pristine Co(0001), surface Co atom (bonded to H and 9 Co; level with the adsorbate-free surface's top heavy atom; one of 2 alike) beside reacted PhSH (split into C6H5S (on Co) and H (on Co)), coverage 1.19 per nm²; r2SCAN+rVV10 (remark: other products may be lower); cobalt–hydrogen bond length: 1.71 Å; smallest bonded Co–Co distance: 2.40 Å; longest Co-Co bond distance: 2.47 Å